DFT results

Q: What does HSE06 at r2SCAN's lattice give for Zr on Hf's site next to interstitial H in HfO2 [Pca21] (charge -1, C1 symmetry, local vibrational mode: the 3rd highest of 3)?
A: The harmonic wavenumber is 1119 cm-1.

Q: What does harmonic transition-state theory on r2SCAN+rVV10//rev-vdW-DF2 give for the reaction Ir(C2H4)2(Cp)* + H* → Ir(C2H4)2* + CpH* on Ir(211) (remark: the same calculation in rev-vdW-DF2 missed its lab check on barriers; a lower path, on which other bonds change too, may exist; the path's real top is probably higher; only an estimate, as no saddle converged)?
A: The log10 of the backward rate constant in s⁻¹ (300 °C, per site at unit coverages) is -8.3.

Q: What does ωB97M-V/SMD//B3LYP-D4 with no outer waters give for Mo(C2H4NO2)(H2O)4²⁺ (aq) (octahedral, quartet, ligand bound by 1 amine N and 1 carboxyl O; ligand, in any protonation state: glycinate)?
A: The Wiberg bond order from Mo to the ligand's carboxyl O is 0.52, the Wiberg bond order from Mo to the ligand's amine N is 0.44, the lowest Wiberg bond order from Mo to water is 0.32 and the highest Wiberg bond order from Mo to water is 0.36.

Q: What does optB86b-vdW on r2SCAN geometries give for Ge migration by the vacancy mechanism in NbN [P-6m2] (on N's site, paired with a vacancy of N) (remark: not checked against measurements; a structure wasn't relaxed in its final electronic state; activation energies built on it missed their lab check)?
A: The migration barrier (within the (001) plane) is 3.62 eV, the upper bound on the migration barrier (in all three dimensions) is 5.65 eV and the top of the highest hop in which the guest moves (above the lowest guest-vacancy pair) is 2.90 eV.